First-principles data

Formula & Symmetry & Case & Method & Remark & Result \\
\hline
CdAlPSe & R3m, no. 160 & - & DFT (PBEsol) & - & directional harmonic mean hole mass ⟨1/m$_{h}$*⟩⁻¹ 0.283 m_e; modulus of rigidity (Hill average) 28.48 GPa; isotropic Young's modulus in the Voigt–Reuss–Hill (VRH) scheme 74.93 GPa; C11 107.6 GPa; C12 44.82 GPa \\
ordered CaMgSe$_{0.25}$S$_{0.25}$Te$_{1.5}$ & Pm, no. 6 & - & r2SCAN meta-GGA & - & directional harmonic mean hole mass ⟨1/m$_{h}$*⟩⁻¹ 0.443 m_e; max. Γ phonon freq. (computed cell) 315.9 1/cm \\
Sn$_{2}$Ge$_{2}$SSe$_{3}$ & Pm, no. 6 & - & rVV10 & - & directional harmonic mean hole mass ⟨1/m$_{h}$*⟩⁻¹ 0.398 m_e; modulus of rigidity (Hill average) 15.80 GPa; isotropic Young's modulus in the Voigt–Reuss–Hill (VRH) scheme 40.17 GPa; Poisson's ratio (Hill) 0.271 \\
CaPbGa$_{2}$O$_{5}$ & Cm, no. 8 & - & TM & doubtful: the cell isn't fully relaxed & directional harmonic mean hole mass ⟨1/m$_{h}$*⟩⁻¹ 1.335 m_e; Ca$_{2}$Ga$_{2}$O$_{5}$–Pb$_{2}$Ga$_{2}$O$_{5}$ mixing energy (Ima2 endmembers as reference) 15.30 meV/atom \\
LuAlTa$_{2}$O$_{8}$ & Cmmm, no. 65 & - & DFT (PBEsol) & - & directional harmonic mean hole mass ⟨1/m$_{h}$*⟩⁻¹ 2.797 m_e \\
Cd$_{4}$ZnHgSe$_{6}$ & Cm, no. 8 & - & SG4 & doubtful: the gap is so narrow that the bands may be inverted & directional harmonic mean hole mass ⟨1/m$_{h}$*⟩⁻¹ 0.075 m_e \\
BTeF & R3m & - & DFT-LDA & - & directional harmonic mean hole mass ⟨1/m$_{h}$*⟩⁻¹ 0.268 m_e; modulus of rigidity (Hill average) 24.26 GPa; isotropic Young's modulus in the Voigt–Reuss–Hill (VRH) scheme 59.08 GPa; C11 137.2 GPa; C12 22.75 GPa \\
LiScAuIn & F-43m, no. 216 & - & TASK & - & directional harmonic mean hole mass ⟨1/m$_{h}$*⟩⁻¹ 0.338 m_e \\
KAuSeS & Pmc21 & - & DFT (PBEsol) & - & directional harmonic mean hole mass ⟨1/m$_{h}$*⟩⁻¹ 1.712 m_e; modulus of rigidity (Hill average) 11.82 GPa; isotropic Young's modulus in the Voigt–Reuss–Hill (VRH) scheme 30.67 GPa; max. Γ phonon freq. (computed cell) 313.1 1/cm; KAuSe$_{2}$–KAuS$_{2}$ mixing energy (P4/mbm endmembers as reference) 2.978 meV/atom; Poisson's ratio (Hill) 0.297 \\
Na$_{2}$TlPS$_{4}$ & I-42m, no. 121 & - & r²SCAN+SOC & doubtful & directional harmonic mean hole mass ⟨1/m$_{h}$*⟩⁻¹ 0.766 m_e \\
NaCuS & P-6m2, no. 187 & - & revTPSS & doubtful: the gap is so narrow that the bands may be inverted & directional harmonic mean hole mass ⟨1/m$_{h}$*⟩⁻¹ 0.426 m_e \\
ScGaCu$_{2}$O$_{4}$ & P-3m1, no. 164 & 1/1 superlattice & DFT (PBEsol) & doubtful & directional harmonic mean hole mass ⟨1/m$_{h}$*⟩⁻¹ 1.372 m_e \\
Cd$_{3}$MoN$_{4}$ & Pmn2$_{1}$, no. 31 & - & r²SCAN+rVV10 & doubtful & directional harmonic mean hole mass ⟨1/m$_{h}$*⟩⁻¹ 1.337 m_e \\
MgZn$_{2}$Sn$_{3}$O$_{6}$ & Fmm2, no. 42 & - & r2SCAN meta-GGA & - & directional harmonic mean hole mass ⟨1/m$_{h}$*⟩⁻¹ 0.704 m_e; max. Γ phonon freq. (computed cell) 631.6 1/cm; MgSnO$_{2}$–ZnSnO$_{2}$ mixing energy (I4mm endmembers as reference) 6.625 meV/atom \\
Ba$_{4}$Ge$_{3}$O$_{10}$ & I4/mmm, no. 139 & - & SOGGA & doubtful & directional harmonic mean hole mass ⟨1/m$_{h}$*⟩⁻¹ 1.339 m_e \\
Cs$_{2}$MgI$_{4}$ & I4/mmm, no. 139 & - & vdW-DF-C09 & - & directional harmonic mean hole mass ⟨1/m$_{h}$*⟩⁻¹ 1.095 m_e \\
Li$_{2}$SrS$_{2}$ & P-3m1, no. 164 & - & DFT (PBEsol) & - & directional harmonic mean hole mass ⟨1/m$_{h}$*⟩⁻¹ 0.630 m_e; modulus of rigidity (Hill average) 32.69 GPa; isotropic Young's modulus in the Voigt–Reuss–Hill (VRH) scheme 79.57 GPa; C11 85.24 GPa; C12 22.41 GPa \\
YLiS2 & P2/m & - & WC & - & directional harmonic mean hole mass ⟨1/m$_{h}$*⟩⁻¹ 0.587 m_e \\
MgSb2F8 & C2/m & - & r²SCAN+D4+SOC & - & directional harmonic mean hole mass ⟨1/m$_{h}$*⟩⁻¹ 3.216 m_e \\
Rb$_{3}$GaF$_{6}$ & P-1, no. 2 & - & DFT (PBEsol) & doubtful & directional harmonic mean hole mass ⟨1/m$_{h}$*⟩⁻¹ 5.012 m_e \\
ZrSn$_{3}$S$_{7}$Se & P3m1, no. 156 & - & rVV10 & - & directional harmonic mean hole mass ⟨1/m$_{h}$*⟩⁻¹ 0.562 m_e; modulus of rigidity (Hill average) 21.07 GPa; isotropic Young's modulus in the Voigt–Reuss–Hill (VRH) scheme 53.05 GPa; C11 116.4 GPa; C12 31.26 GPa \\
Cd$_{2}$ZnS$_{2}$Te & Imm2, no. 44 & - & r2SCAN meta-GGA & doubtful & directional harmonic mean hole mass ⟨1/m$_{h}$*⟩⁻¹ 0.298 m_e \\
BaAg$_{2}$SiS$_{4}$ & I222, no. 23 & - & r2SCAN meta-GGA & - & directional harmonic mean hole mass ⟨1/m$_{h}$*⟩⁻¹ 0.463 m_e \\
XeBr$_{2}$ & I4/mmm, no. 139 & - & GLLB-SC & doubtful & directional harmonic mean hole mass ⟨1/m$_{h}$*⟩⁻¹ 6.009 m_e \\
ZrTiS$_{4}$Br$_{4}$ & C2, no. 5 & - & rVV10 & - & directional harmonic mean hole mass ⟨1/m$_{h}$*⟩⁻¹ 2.335 m_e; modulus of rigidity (Hill average) 12.18 GPa; isotropic Young's modulus in the Voigt–Reuss–Hill (VRH) scheme 31.29 GPa; max. Γ phonon freq. (computed cell) 532.8 1/cm; ZrS$_{2}$Br$_{2}$–TiS$_{2}$Br$_{2}$ mixing energy (C2/m endmembers as reference) 4.816 meV/atom; Poisson's ratio (Hill) 0.285 \\
CsRbGeCl$_{4}$ & I4mm, no. 107 & - & DFT-LDA & - & directional harmonic mean hole mass ⟨1/m$_{h}$*⟩⁻¹ 0.147 m_e; modulus of rigidity (Hill average) 10.89 GPa; isotropic Young's modulus in the Voigt–Reuss–Hill (VRH) scheme 28.73 GPa; C11 58.11 GPa; C12 8.28 GPa; C13 13.04 GPa \\
Al$_{4}$AsP$_{3}$ & Pmm2, no. 25 & - & DFT-LDA & - & directional harmonic mean hole mass ⟨1/m$_{h}$*⟩⁻¹ 0.332 m_e \\
BaSrAg$_{2}$Se$_{3}$ & Cm, no. 8 & - & r²SCAN+D3(BJ)-ATM & - & directional harmonic mean hole mass ⟨1/m$_{h}$*⟩⁻¹ 0.476 m_e \\
Ca$_{3}$Se$_{2}$Te & P-3m1, no. 164 & - & DFT-LDA & - & directional harmonic mean hole mass ⟨1/m$_{h}$*⟩⁻¹ 0.368 m_e \\
BaRhO6I & P312 & - & SCAN+rVV10 & - & directional harmonic mean hole mass ⟨1/m$_{h}$*⟩⁻¹ 3.697 m_e \\
CsRbPbZn$_{2}$S$_{4}$ & Cm, no. 8 & - & DFT (PBEsol) & - & directional harmonic mean hole mass ⟨1/m$_{h}$*⟩⁻¹ 1.135 m_e; modulus of rigidity (Hill average) 17.65 GPa; isotropic Young's modulus in the Voigt–Reuss–Hill (VRH) scheme 44.36 GPa; max. Γ phonon freq. (computed cell) 319.1 1/cm; Cs$_{2}$PbZn$_{2}$S$_{4}$–Rb$_{2}$PbZn$_{2}$S$_{4}$ mixing energy (C2/m endmembers as reference) 1.935 meV/atom; Poisson's ratio (Hill) 0.256 \\
LiYPtSn & F-43m & - & AM05 & - & directional harmonic mean hole mass ⟨1/m$_{h}$*⟩⁻¹ 0.266 m_e \\